Crystal & Symmetry & Case & Theory & Remark & Result \\
\hline
the Al-terminated θ-CuAl2(110) / 4 atomic planes of rock-salt TiN(001) / Al-terminated θ-CuAl2(110) junction & - & listed from the bottom up, matched at 5:12:5 surface cells, strained by up to 2.8%, each crystal's close-packed rows turned from the last one's by 16° then 16° & DFT-r2SCAN & this method missed its lab check; an idealized interface; a lower structure may exist & work of adhesion at the upper TiN/CuAl$_2$ interface 1.18 J/m^2 \\
a-InGaZnO$_4$ & - & In atom (bonded to 6 O; 2.67 Å from the defect) at interstitial H (charge -1; as a hydroxyl; nearest metals Zn at 2.4 Å, Zn at 2.4 Å, Zn at 2.5 Å, In at 2.7 Å and Ga at 2.8 Å) & LAK on r²SCAN geometries & such values missed their lab check, which had only other elements; a learned potential made the glass; metals trap two of the electrons, and in HSE06 such forms are almost never as stable as charge +1; includes a lasting rearrangement of the glass & ¹¹⁵In quadrupole coupling C_Q (eQV_zz/h) -245 MHz \\
Fe(acac)3 adsorbed on α-cristobalite SiO2(101) with 4.9 single silanols per nm² & - & not dissociated, surface concentration 0.61E14 cm-2 & ωB97M-V//r²SCAN+rVV10 & the same calculation in r2SCAN+rVV10 missed its lab check & adsorption energy (negative if bound) -1.52 eV \\
diamond cubic silicon & - & $\mathrm{N_{Si}}$ center, most favourable atomic arrangement for each defect charge & DFT-HSE06 & - & hydrostatic strain-induced shift in formation energy for charge state q = 0 at ΔV/V = -1.5% -179 meV; hydrostatic strain-induced shift in formation energy for charge state q = 0 at ΔV/V = +1.5% 168 meV; E$_f$(ε) − E$_f$(0) for charge state q = 0, biaxial strain ε = -2% in the (001) plane, most favorable orientation -334 meV; E$_f$(ε) − E$_f$(0) for charge state q = 0, biaxial strain ε = +2% in the (001) plane, most favorable orientation 254 meV; ΔE$_{form}$ (-1% strain, uniaxial stress ∥ [110], q = 0, most stable orientation) -130 meV; ΔE$_{form}$ (+1% strain, uniaxial stress ∥ [110], q = 0, most stable orientation) 2 meV \\
amorphous In-Ga-Zn oxide (In:Ga:Zn = 1:2:1) & - & O atom (bonded to 1 In and 2 Ga; 2.64 Å from the defect) at interstitial H (charge +1; as a hydroxyl; nearest metals Ga at 2.4 Å, Ga at 2.4 Å, Zn at 2.4 Å, Ga at 2.7 Å and Zn at 2.9 Å) & HSE06 on r²SCAN geometries & such values missed their lab check; a learned potential made the glass & electric quadrupole coupling constant C_Q of the O-17 nucleus 7.26 MHz \\
gaseous RuOF3 & - & name: trifluorooxoruthenium & B2GP-PLYP-D3(BJ)//ωB97X-D3(BJ) & not checked against measurements; a ground state's spin is unsure & AEA 3.39 eV; negative-ion vertical detachment energy 3.65 eV \\
gaseous PdF4 & - & name: palladium tetrafluoride & binary-encounter-Bethe (BEB) theory on Hartree-Fock orbitals with an ωB97M-V threshold & not checked against measurements; its ionization threshold is unsure; Hartree-Fock's electronic state may differ from DFT's & Maxwell-averaged electron ionisation rate coefficient ⟨σv⟩ at T$_e$ = 2 eV 8.1e-18 m³/s; Maxwell-averaged electron ionisation rate coefficient ⟨σv⟩ at T$_e$ = 3 eV 1.7e-16 m³/s; Maxwell-averaged electron ionisation rate coefficient ⟨σv⟩ at T$_e$ = 5 eV 2.5e-15 m³/s; Maxwell-averaged electron ionisation rate coefficient ⟨σv⟩ at T$_e$ = 10 eV 2.4e-14 m³/s \\
a-InGaZnO (In:Ga:Zn = 2:3:1) & - & In atom (bonded to 6 O; 3.89 Å from the defect) at an O vacancy (charge 0; the missing O was bonded to 1 In and 2 Ga; nearest metals Ga at 1.5 Å, Ga at 1.5 Å, In at 2.3 Å, Ga at 2.7 Å and Ga at 3.5 Å) & HSE06 on r²SCAN geometries & such values missed their lab check, which had only other elements; a learned potential made the glass & ¹¹⁵In quadrupole coupling C_Q (eQV_zz/h) 321 MHz \\
He–Tc pair (neutral atoms, isolated) & - & lowest-energy state found, with respect to the isolated atoms & scalar-relativistic PBE0 & not checked against measurements & two-body interaction energy at 0.3 Å separation 776.3 eV; two-body interaction energy at 0.35 Å separation 549.5 eV; two-body interaction energy at 0.4 Å separation 393.6 eV; two-body interaction energy at 0.45 Å separation 285.1 eV; two-body interaction energy at 0.5 Å separation 209.3 eV; two-body interaction energy at 0.6 Å separation 117.6 eV \\
gas-phase reaction Ga(NiPr2)3 → Ga(NiPr2)2 + NiPr2 & - & - & a collision-limit estimate on PBE0-D3(BJ) & not checked against measurements & log10 of the upper-bound first-order rate constant (s⁻¹) in the high-pressure limit at 200 °C -8.0; log10 of the upper-bound first-order rate constant (s⁻¹) in the high-pressure limit at 300 °C -2.8; log10 of the upper-bound first-order rate constant (s⁻¹) in the high-pressure limit at 400 °C 0.8 \\
bixbyite indium oxide & Ia$\bar{3}$ & $\mathrm{N_{i}}$ center, charge +3, atom: In with 6 O at 2.08 to 2.43 Å, 2.8 Å from the defect & HSE06 ΔSCF on r²SCAN geometries & such values missed their lab check, which had only other elements & In 3d BE shift referenced to the same crystallographic site in the pristine host 1.37 eV; In 3d BE shift referenced to the mean over In sites in the pristine host 1.33 eV \\
cubic BAs & F-43m & As on B's site, charge +2, atom: B with 4 As at 2.05 to 2.07 Å, 3.4 Å from the defect & r²SCAN ΔSCF & such values missed their lab check, which had only other elements & B 1s binding energy shift with respect to the pristine bulk 0.86 eV; B 1s initial-state CLS vs. defect-free bulk 0.88 eV; final-state term of the B 1s CLS (referenced to the defect-free bulk) -0.02 eV \\
amorphous oxide of In and Zn in the atomic ratio 1:3 & - & Zn atom (bonded to 4 O at 1.88 to 2.12 Å), quenched, defect-free, sample ID 3 & DFT-r2SCAN & such values missed their lab check; a learned potential made the glass & ⁶⁷Zn quadrupole coupling C_Q (eQV_zz/h) 35.1 MHz; η$_Q$ 0.69 \\
a-SiOCN (11 at.% H, Si$_{40}$O$_{40}$N$_{18}$C$_{10}$H$_{14}$ supercell) & - & one Ne atom, at the bottleneck of one simulation cell, in a ring of 9 Si, 1 C, 3 N and 5 O atoms, centered 2.07 Å from the nearest atom of the unperturbed glass, shortest contact Ne–H 2.28 Å & r²SCAN+rVV10 & not checked against measurements; the glass is a bond-switching model & permeation barrier (highest point on the lowest-barrier path through the glass, relative to the free gas) 0.35 eV; overall diffusion barrier along the optimal minimum-energy path (MEP) through the glass, referenced to the lowest-energy site 0.50 eV; zero-point vibrational energy correction to the permeation barrier height 0.02 eV \\
the gas-phase dissociation SiF3(Me-amd) → SiF2(Me-amd) + F & - & Me-amd: N,N'-dimethylacetamidinato & ωB97M-V//ωB97X-D3(BJ) & not checked against measurements & bond strength (BDE, 0 K) 6.96 eV \\
2H-aluminum nitride & - & $\mathrm{v_{Al}}$ center, charge -3, atom: N with 3 Al at 1.78 to 1.80 Å, 2.1 Å from the defect & HSE06 ΔSCF on r²SCAN geometries & such values missed their lab check & N 1s binding energy shift with respect to the pristine bulk -3.09 eV \\
inward migration of atomic oxygen at the (111) surface of palladium & - & O at 1.7 at./nm², from its strongest binding site on the surface to its strongest within 2.15 Å below it & BEEF-vdW + harmonic transition-state theory on rescaled rev-vdW-DF2 geometries and vibrations & - & log10 k (k in s⁻¹) at 200 °C -8.0; log10 k (k in s⁻¹) at 300 °C -4.3; log10 k (k in s⁻¹) at 400 °C -1.7 \\
C11b MoSi2(110) / 4 atomic planes of hcp Ru(0001) / C11b MoSi2(110) junction & - & stacking listed from the bottom, 1:3:1 coincidence supercell, up to 2.4% strain, close-packed rows aligned & PBEsol + Landauer transport & the same calculation in r2SCAN missed its lab check on sharp joins of pure metals; an idealized interface; sensitive to the cell, as the crystal has few channels & AR 21.3 fΩ m²; mean reflection coefficient for electrons 72.3 %; Landauer conductance per unit cross-sectional area 0.03403 ×10¹⁵ S/m² \\
Pca2₁ HfO$_2$ with Lu on 12.5% and Nb on 12.5% of the cation sites & - & σ = 0, single SQS configuration, Hf$_{24}$Lu$_4$Nb$_4$O$_{64}$ & r²SCAN+rVV10 & - & ⟨ε^S⟩, static relative permittivity 22.9; ε$_{aa}$(0) at fixed strain, a being the long axis 20.5; ε$_{22}$(0), electronic plus ionic, at fixed strain 25.0; static dielectric constant along the polar c axis at fixed strain 23.3 \\
F-loss channel forming MoOF$_2$⁻ in DEA to gaseous MoOF$_3$ & - & - & PBE0-D3(BJ)//ωB97X-D3(BJ) & not checked against measurements & thermochemical threshold at 0 K 3.02 eV \\
vapor-phase elimination of atomic Br from RuO$_2$Br to give RuO$_2$ & - & - & ωB97M-V//ωB97X-D3(BJ) & not checked against measurements; unsure, as CCSD(T) disagrees & bond strength (BDE, 0 K) 2.45 eV \\
an O vacancy in amorphous Ga-Zn oxide (Ga:Zn = 5:1) & - & 174-atom sample no. 7, Fermi level at the conduction band minimum, against ½O2 & DD-PBE0 & a learned potential made the glass; not checked against measurements; the highest saddle's energy is only estimated & E$_{form}$,min + E$_{mig}$ (long-range), charge +2 6.22 eV \\
cubic ruthenium aluminide & Pm$\bar{3}$m & substitutional Fe on the Al sublattice at an anti-phase boundary on (110), 1/2[1$\bar{1}$1] shift, after a sideways translation away from the ideal geometry & DFT-r2SCAN & - & magnetic moment of the iron atom on the lattice site closest to the fault 2.96 μB; m_Fe away from the fault (bulk-like site) 2.78 μB \\
gas-phase reaction TeH(CF3) → Te + CHF3 & - & - & ωB97M(2)//PBE0-D3(BJ) & not checked against measurements; spin-orbit coupling is treated only roughly & ΔH(298 K) of reaction 47.2 kJ mol⁻¹ \\